Computed values

cubic NiIrTiSc(110) slab [F-43m, no. 216], 10.9 Å film; r2SCAN+rVV10; density of states within about 0.2 eV of the Fermi level: 0.735 states/eV per atom
Mn2AuC [R-3m], (11-20) surface, 8.6 Å film; HSE06; density of states within about 0.2 eV of the Fermi level: 0.302 states/eV per atom; spin polarisation near the Fermi level: -14.44 %; largest spin moment on one atom: 3.447 μB
monoclinic ordered InSbSe1.5Te1.5 [C2/m, no. 12]; rVV10; density of states within about 0.2 eV of the Fermi level: 0.366 states/eV per atom; shear modulus (Hill average): 15.55 GPa; Young's modulus (Hill average): 40.77 GPa; Poisson's ratio (Hill average): 0.311
tetragonal Cu2Ti3(110) slab [I4/mmm, no. 139], 4.3 Å film; PBEsol; density of states within about 0.2 eV of the Fermi level: 0.997 states/eV per atom
ScTi2Sb [Cmcm], (110) surface, 7.8 Å film; PBEsol; density of states within about 0.2 eV of the Fermi level: 1.291 states/eV per atom
tetragonal ZnLaSi [I41md, no. 109]; r2SCAN+SOC; density of states within about 0.2 eV of the Fermi level: 0.656 states/eV per atom
tetragonal Ga4CoRh3(110) slab [P4/mmm, no. 123], 4.2 Å film; HSE06; density of states within about 0.2 eV of the Fermi level: 0.401 states/eV per atom; spin polarisation near the Fermi level: -4.03 %; largest spin moment on one atom: 1.795 μB
monoclinic Au6Zr2Sc(100) slab [C2/m, no. 12], 6.5 Å film; PBEsol; density of states within about 0.2 eV of the Fermi level: 0.760 states/eV per atom
orthorhombic CoFe3Mn(100) slab [Cmmm, no. 65], 7.9 Å film; PBEsol (remark: doubtful); density of states within about 0.2 eV of the Fermi level: 1.013 states/eV per atom; spin polarisation near the Fermi level: -15.72 %; largest spin moment on one atom: 2.785 μB
Zr3Te, thin (110)-oriented layer, about 10 Å thick; LDA; density of states within about 0.2 eV of the Fermi level: 1.122 states/eV per atom
orthorhombic GaHf3N [Cmcm, no. 63]; PBEsol; density of states within about 0.2 eV of the Fermi level: 0.469 states/eV per atom; shear modulus (Hill average): 103.2 GPa; Young's modulus (Hill average): 257.4 GPa; Poisson's ratio (Hill average): 0.247; longitudinal speed of sound in a polycrystal: 4.896 km/s; transverse speed of sound in a polycrystal: 2.837 km/s
orthorhombic ordered Si0.5Sn0.5 [Fmmm, no. 69]; r2SCAN; density of states within about 0.2 eV of the Fermi level: 0.052 states/eV per atom
Zn2MgSrGe2, thin (11-20)-oriented layer, about 9 Å thick (on the ordered crystal's own axes); MS1; density of states within about 0.2 eV of the Fermi level: 0.192 states/eV per atom
monoclinic Sn2Ni2Sr2N [C2/m, no. 12]; r2SCAN+rVV10; density of states within about 0.2 eV of the Fermi level: 0.484 states/eV per atom
monoclinic Ni2Co7Ir(100) slab [C2/m, no. 12], 18.7 Å film; HISS; density of states within about 0.2 eV of the Fermi level: 0.227 states/eV per atom; spin polarisation near the Fermi level: -0.31 %; largest spin moment on one atom: 2.235 μB
cubic Zn2AgSc(110) slab [F-43m, no. 216], 6.8 Å film; HSE03; density of states within about 0.2 eV of the Fermi level: 0.461 states/eV per atom
rhombohedral Al2CuNi2(11-20) slab [R3m, no. 160], 6.7 Å film; HSE03; density of states within about 0.2 eV of the Fermi level: 0.426 states/eV per atom
tetragonal AlAgCoTi(110) slab [P4mm, no. 99], 16.1 Å film; HSE06; density of states within about 0.2 eV of the Fermi level: 0.480 states/eV per atom
tetragonal GaTi3N(100) slab [P4/mbm, no. 127], 8.5 Å film; r2SCAN+SOC; density of states within about 0.2 eV of the Fermi level: 0.982 states/eV per atom
CoNi [P-6m2], (11-20) surface, 3.7 Å film; PBEsol; density of states within about 0.2 eV of the Fermi level: 1.666 states/eV per atom; spin polarisation near the Fermi level: -79.53 %; largest spin moment on one atom: 1.988 μB
tetragonal NiRhP(100) slab [P4/nmm, no. 129], 6.9 Å film; HISS; density of states within about 0.2 eV of the Fermi level: 0.278 states/eV per atom
GeTiSe3 [R-3]; LDA; density of states within about 0.2 eV of the Fermi level: 0.618 states/eV per atom; largest spin moment on one atom: 0.001 μB
TiIrAu, (100) film, about 13 Å thick (on the ordered crystal's own axes), with Ag for the outermost Au; PBEsol; density of states within about 0.2 eV of the Fermi level: 0.666 states/eV per atom
L12-ordered CuAu3(311) slab, 3.6 Å film; WC (remark: doubtful); density of states within about 0.2 eV of the Fermi level: 0.274 states/eV per atom